## gas-phase reaction Zn(SiMe3)2 → Zn(SiMe3) + SiMe3
a collision-limit estimate on r²SCAN-D4//PBE0-D3(BJ) results
remark: not checked against measurements
log10 of an upper bound on the high-pressure rate constant in s⁻¹ (200 °C): -7.6
log10 of an upper bound on the high-pressure rate constant in s⁻¹ (300 °C): -2.9
log10 of an upper bound on the high-pressure rate constant in s⁻¹ (400 °C): 0.3

## MoO2Br2* + Si* → MoO2Br* + SiBr* on Si-terminated Mo3Si(110)
RPBE//rev-vdW-DF2 results
remark: the saddle has no imaginary mode on a rigid slab; the barrier may be too low, as DFT didn't follow the whole path
activation barrier from the separately adsorbed reactants: 0.76 eV